First-principles data

Within r²SCAN+rVV10 on rescaled PBEsol geometries, the step running along the [001] direction on the (110) facet of WSi<sub>2</sub> (tungsten disilicide) (C11b type, unreconstructed surface, single-layer step) (remark: not checked against measurements; fitted to a few narrow terraces) is found to have a step interaction parameter A (E<sub>int</sub>/L = A/w² for step length L and terrace width w) of 848 meV Å.